Computed values

vdW-DF3-opt2 run on CsAsO3 (space group R-3) finished: enthalpy of formation = -1.52 eV atom⁻¹
PBE run on Pt2Cu (space group I4/mmm), (105) surface finished: surface energy γ = 1.63 J/m^2
PBE run on Hg7In2Te10 (space group P-4m2), (001) slab finished: electron work function = 5.13 eV
HSE06 run on NaLuO2 (space group P63/mmc) finished: calculated band gap Eg = 5.29 eV
r2SCAN run on HoAl2 (space group P6/mmm) finished: enthalpy of formation = -0.54 eV atom⁻¹
r2SCAN run on Cu3ZnScS4 (space group P1), no spin finished: enthalpy of formation = -0.90 eV atom⁻¹
VASP (PBEsol with hybrid band edges) run on aluminum-doped 4H-SiC with a doping concentration of 10^18 cm⁻³, grown at 2100 °C and anion share 1 finished: log10 of the free hole concentration p in cm⁻³ = 15.87, log₁₀(compensating charge density/cm⁻³) = 14.73, dopant chemical potential relative to saturation = -1.64 eV
HSE06 with PBE spin-orbit shift and PBE potential alignment run on layer of Al4AsSb3 on +0%-strained Ga3InSb4, starting with the cation plane (remark: positive if it keeps its carrier in the second material) finished: valence-band discontinuity ΔEV = 0.407 eV, conduction-band discontinuity ΔEC = 0.306 eV